Computed values

Task: estimate the DD-r²SCANH with spin-orbit coupling result for Cu2CdGeSe4 (Pmn21, No. 31).
Answer: theoretical band gap 0.71 eV
Experiment gives it a band gap of 1.2 eV (wurtz-stannite, 300 K, direct).

Task: estimate the hybrid DFT (HSE06) result for Ba3MoN3 (P63/m, No. 176).
Answer: theoretical band gap 0.00 eV